crystal	symmetry	case	theory	compression modulus [GPa]
rhombohedral Ga3Al2P4Sb	R3m	-	GGA-PBEsol	74
BaNiPb3	I4mm	on the lattice of BaPdPb3	HSE	36
tetragonal Co2Pt2Ni3Al7 intermetallic	P4/mmm	on the lattice of Ir2Pt2Ni3Al7	r²SCAN	151
Hf2Ti2C3O	R-3m	at 15 GPa	GGA-PBEsol	299
PtSi2	Pnnm	-	HSE	172
tetragonal Ba2ZrO2Se2	I4/mmm	on the lattice of Sr2ZrO2Se2	HSE	103
tetragonal LiNi2Al intermetallic	P4/mmm	-	SevenNet-l3i5 (machine-learned potential)	155
tetragonal VAs (vanadium arsenide)	I41md	-	PET-OMAD-S (machine-learned potential)	154
trigonal RuSe2 (ruthenium selenide)	P-3m1	-	optB88-vdW	57
cubic Mn23Si6 (manganese silicide)	Fm-3m	at 1.5 GPa	GGA-PBEsol	203
Au2CuGa	P4/mmm	-	HSE	130
trigonal TiSn2NbSe8 (titanium tin niobium selenide)	P3m1	on the lattice of TiSn2NbS8	rVV10	78
tetragonal Fe2NiPt intermetallic	P4/mmm	-	SevenNet-0 (machine-learned potential)	91
hexagonal CsAcTe2 (cesium actinium telluride)	P63/mmc	-	r²SCAN	24
tetragonal CoNi2Li intermetallic	P4/mmm	-	GGA-PBEsol	111
rhombohedral CdZn5S4Te2	R3	-	PET-OMat-S (machine-learned potential)	56
rhombohedral InGa3BSb5	R3m	-	PET-MAD-S 1.6 (machine-learned potential)	52
monoclinic LiIn2Se3I	Cm	-	PET-OMAD-S (machine-learned potential)	21
Co4CuNiAl2	Cmmm	-	MACE-MPA-0 (machine-learned potential)	164
HfZrIr2Co2Cd2	P-4m2	on the lattice of HfZrIr2Co2In2	GGA-PBEsol	173
triclinic C4Br4S3	P-1	-	r²SCAN+D3(BJ)	11
Co3AgSn3	Cm	-	PET-OMat-S (machine-learned potential)	97
cubic LiHfRhSn intermetallic	F-43m	-	DFT-LDA	152
tetragonal Ti4CoGa3 intermetallic	P4/mmm	-	PET-OMat-S (machine-learned potential)	120